Compound & Space group & System & Theory & Remark & Static dielectric constant & measured \\
\hline
indium aluminum oxide In$_3$AlO$_6$ & R3 & - & GGA-PBE & - & 14 & - \\
magnesium cadmium zinc sulfide Mg$_2$CdZnS$_4$ & Pm & - & GGA-PBE & - & 8 & - \\
cubic K2SiF6 & Fm-3m & +3% biaxial strain in the (001) plane & GGA-PBE & - & 8 & - \\
SrCaO2 & P-6m2 & on the lattice of BaCaO2 & GGA-PBEsol & - & 25 & - \\
hafnium zirconium sulfide HfZrS$_4$ & P2/m & - & PBE+D3(BJ) & doubtful & 34 & - \\
strontium hydride fluoride (SrHF) & F-43m & - & GGA-PBEsol & - & 8 & - \\
gallium aluminum oxide GaAl$_3$O$_6$ & R-3 & -2% isotropic strain within the (0001) plane & GGA-PBEsol & - & 9 & - \\
rock-salt CaS & Fm-3m & +1.5% biaxial strain in the (001) plane, other dimensions held & GGA-PBE & - & 13 & unstrained CaS (Fm-3m): static permittivity = 9.3 \\